Ca5InAl2(001) surface (I4/mcm) (a half-occupied layer of In termination above 2 Ca) was studied in r2SCAN meta-GGA, where its WF equals 3.19 eV.

L21 Ni2MnSb(100) surface (a half-occupied layer of Ni termination above MnSb) was studied in r2SCAN meta-GGA, where its γ_surf equals 1.46 J m⁻².

Within r2SCAN meta-GGA, Sr2GaSi3(001) surface (Pmm2) (Sr termination above Si, Si, Sr and Si) is found to have a WF of 1.78 eV.

The (10-11) surface of Co3Si (P63/mmc) (ending in CoSi over 2 Co) was studied in r2SCAN meta-GGA, where its WF equals 4.72 eV.